First-principles data

Q: What does DFT (r2SCAN) give for CeF₂O in P2₁/c?
A: The enthalpy of formation is -3.88 eV/atom.